r2SCAN+rVV10 gives BaSnSiS4 (P21) a density of 3.88 g/cm³, an energy above competing phases of 12 meV/atom and a cohesive energy of 4.53 eV/atom.

r2SCAN+U gives RbZrVF7 (Cmcm, #63) an energy of formation of -3.58 eV/atom.